{"formula": "Ge6Si5C", "sg": "Pm, No. 6", "xc": "GFN1-xTB (tight binding)", "density of states within about 0.4 eV of the Fermi level [states/eV per atom]": 0.111}
{"formula": "Ti2VN3", "sg": "P21/m", "xc": "PBEsol", "volume [Å³ per atom]": 9}
{"formula": "KZnSb (11-20)", "sg": "P63/mmc, No. 194", "case": "9.0 Å thick film", "xc": "PBEsol", "ionization potential [eV]": 4.0}
{"formula": "MgZn2SSe2", "sg": "Imm2", "xc": "r²SCAN", "volume [Å³ per atom]": 23}
{"formula": "TiMo3", "sg": "Cmmm", "case": "(010) surface, 6.7 Å film", "xc": "PBEsol", "density of states within about 0.2 eV of the Fermi level [states/eV per atom]": 1.226}
{"formula": "Mg2LaPd", "sg": "Cmcm, No. 63", "case": "Al-on-Mg substitution (Al_Mg), site fraction 1/12", "xc": "r²SCAN", "lattice constant a [Å]": 4.368, "lattice constant b [Å]": 10.44, "lattice constant c [Å]": 8.242, "mean distance from the doped site to its 12 nearest neighbours [Å]": 3.165, "change in volume per atom [%]": -1.194}
{"formula": "Rb2TeO2F4 (110)", "sg": "C2/m, No. 12", "case": "5.2 Å thick film", "xc": "r2SCAN+D4", "surface energy [J/m²]": 0.3}
{"formula": "BaSrCaAg3O6", "sg": "Cm, No. 8", "xc": "HSE06", "computed band gap [eV]": 0.0}